Computed values

Bi2NiPtO6 in R3, no. 146 by r2SCAN+U => average phonon frequency of the Bi atoms 100 cm-1, average phonon frequency of the Ni atoms 216 cm-1, average phonon frequency of the Pt atoms 195 cm-1, average phonon frequency of the O atoms 404 cm-1
B8O in Pm by r2SCAN => average phonon frequency of the B atoms 752 cm-1, average phonon frequency of the O atoms 646 cm-1
SrAgP in P63/mmc, no. 194 by r2SCAN => average phonon frequency of the Sr atoms 110 cm-1, average phonon frequency of the Ag atoms 98 cm-1, average phonon frequency of the P atoms 220 cm-1
Ba2ZnSe3 in Pnma, no. 62 by r2SCAN+rVV10 => average phonon frequency of the Ba atoms 88 cm-1, average phonon frequency of the Zn atoms 135 cm-1, average phonon frequency of the Se atoms 126 cm-1
SrVO3 in I4/mcm, no. 140 by r2SCAN+U => mean vibrational frequency 320 cm-1, first-moment Debye temperature 615 K, widest gap in the phonon density of states 0 cm-1, energy of zero-point lattice vibrations 59.6 meV per atom, specific heat cv at 298 K 0.536 kJ/(kg K)
teepleite (Na2[B(OH)4]Cl) by r2SCAN => average phonon frequency of the Na atoms 177 cm-1, average phonon frequency of the H atoms 1721 cm-1, average phonon frequency of the B atoms 850 cm-1, average phonon frequency of the O atoms 471 cm-1, average phonon frequency of the Cl atoms 150 cm-1
Pr2Br5 in P21/m, no. 11 by r2SCAN+rVV10 => average phonon frequency of the Pr atoms 109 cm-1, average phonon frequency of the Br atoms 112 cm-1
SbSiSe3 in R-3, no. 148 by r2SCAN+rVV10 => average phonon frequency of the Sb atoms 96 cm-1, average phonon frequency of the Si atoms 359 cm-1, average phonon frequency of the Se atoms 129 cm-1
KSmS2 in R-3m, no. 166 by r2SCAN+rVV10 => average phonon frequency of the K atoms 129 cm-1, average phonon frequency of the Sm atoms 110 cm-1, average phonon frequency of the S atoms 217 cm-1
NaZnHP2O7 in P-1, no. 2 by r2SCAN => average phonon frequency of the Na atoms 159 cm-1, average phonon frequency of the Zn atoms 164 cm-1, average phonon frequency of the H atoms 1473 cm-1, average phonon frequency of the P atoms 640 cm-1, average phonon frequency of the O atoms 520 cm-1
Na3ScCl6 in P21/c by r2SCAN => average phonon frequency of the Na atoms 133 cm-1, average phonon frequency of the Sc atoms 228 cm-1, average phonon frequency of the Cl atoms 151 cm-1
SrB2O4 in Pbcn by r2SCAN => average phonon frequency of the Sr atoms 140 cm-1, average phonon frequency of the B atoms 909 cm-1, average phonon frequency of the O atoms 515 cm-1
CoB4O7 (cobalt tetraborate) in Cmcm, no. 63 by r2SCAN+U => average phonon frequency of the Co atoms 202 cm-1, average phonon frequency of the B atoms 840 cm-1, average phonon frequency of the O atoms 616 cm-1
1H-CaAlSi by r2SCAN => average phonon frequency of the Ca atoms 159 cm-1, average phonon frequency of the Al atoms 252 cm-1, average phonon frequency of the Si atoms 253 cm-1
Cu2Al2SeS3 in C2, no. 5 by r2SCAN => average phonon frequency of the Cu atoms 114 cm-1, average phonon frequency of the Al atoms 323 cm-1, average phonon frequency of the Se atoms 166 cm-1, average phonon frequency of the S atoms 280 cm-1
K2LaCl5 in Pnma, no. 62 by r2SCAN+rVV10 => average phonon frequency of the K atoms 112 cm-1, average phonon frequency of the La atoms 115 cm-1, average phonon frequency of the Cl atoms 149 cm-1